Simulation summary

Compound & Symmetry & Case & Functional & Remark & Relative enthalpy ΔH vs. the Cmcm polymorph [meV atom⁻¹] \\
\hline
SRO (SrRuO3) & Imma, orthorhombic & at 5 GPa & r²SCAN+rVV10 & doubtful: it includes the strain energy of another functional's geometry & -82.95 \\